isolated neutral Nb–Bi atom pair, lowest electronic state found, classical scattering, repulsive part of the potential, vs. center-of-mass energy | scalar-relativistic LDA (remark: not checked against measurements) | cross section for momentum transfer at an energy of 100 eV 5.80 Å² | cross section for momentum transfer at an energy of 300 eV 3.70 Å² | cross section for momentum transfer at an energy of 1000 eV 2.10 Å² | cross section for momentum transfer at an energy of 3000 eV 1.17 Å²
bare Cu(111) surface, reaction HfCp(NMe2)3 → Hf(C5H5)(NMe2)2* + NMe2* (HfCp(NMe2)3 = (cyclopentadienyl)tris(dimethylamido)hafnium), 0.88 nm² periodic slab model | optB88-vdW//r²SCAN+rVV10 (remark: r2SCAN+rVV10 missed its lab check on barriers; crowded by its periodic images) | E_a from the adsorbed state 0.61 eV | apparent activation energy relative to the separated reactants -0.40 eV
CCHCHC(C)O* → CCHCHCO* + C* on Ir(211) | RPBE//rev-vdW-DF2 (remark: not checked against measurements) | energy change of the surface reaction, each species adsorbed on its own -0.63 eV
gas-phase DEA reaction MoF4Cl2 + e⁻ → MoF3Cl2 + F⁻ | r²SCAN-D4//ωB97X-D3(BJ) (remark: not checked against measurements) | thermodynamic energy threshold E_thr at 0 K 0.40 eV